Computed values

With DFT-PBEsol, we obtain for Ti substituting for Ni at the Σ3 (111)[1-10] symmetric tilt boundary in fluorite NiSi2 (1 solute atom per 0.88 nm²) (remark: not checked against measurements; a lower, rearranged form isn't counted; the solute relaxes over 1 Å off that site) a segregation energy from its most stable form, off the lattice sites beside an empty Ni site, in bulk NiSi2 (negative if bound) (most stable site) of -0.71 eV.